Calculated properties

[PBEsol] LiLaPt2Al2 (P-3m1): density of states within about 0.2 eV of the Fermi level = 0.631 states/eV per atom
[r2SCAN] Pb2ScBiO6 (R-3), +0.75% axial strain in the [0001] direction: energy relative to the unstrained cell = 0.203 meV/atom, uniaxial stress, positive in tension = 1.007 GPa
[SevenNet-0 (machine-learned potential)] Pt6Se (R-3m): volume = 16.5 Å³ per atom
[evGW0@PBEsol] V2MoO8 (Cmm2), uniaxial strain ∥ [100]: +1.5%, transverse dimensions constant (remark: doubtful: differences from other cells or methods may come from unequal k-meshes, smearings or other settings): calculated smallest direct gap = 2.897 eV
[PET-OMat-S+D3(BJ) (machine-learned potential)] C3H6N8O (P21/c), 2 GPa (remark: without LO-TO splitting): top optical phonon = 3327 cm⁻¹
[r2SCAN] Ta7W (Cmmm), +1% uniaxial strain along [100]: longest distance from W to its first shell of neighbours = 2.806 Å, mean transverse strain = -0.386 %
[PBEsol] TiMnFe4 (F-43m), [001]–[110] shear strain: +2.25%: mean distance to the nearest neighbour = 2.441 Å, shortest distance from Mn to its first shell of neighbours = 2.707 Å, longest distance from Mn to its first shell of neighbours = 2.884 Å
[rVV10] CrCoTe (Cmcm), 4 GPa: bulk modulus = 84 GPa
[r2SCAN] Re2Ti2S3Te5 (P3m1): calculated band gap = 0.00 eV
[mBEEF] Al6BP7 (R3m) (remark: doubtful: it includes the strain energy of another functional's geometry): energy of formation = -0.60 eV per atom
[r2SCAN] In5Ga3Bi8 (C2/m): volume = 28.9 Å³ per atom
[PET-OMat-S (machine-learned potential)] CrMn2I6 (C2/m) (remark: doubtful: it includes the strain energy of another functional's geometry): energy of formation = -0.53 eV per atom